monoclinic NaCu4S4 in P2/c, No. 13 by r²SCAN → E_form -0.43 eV/atom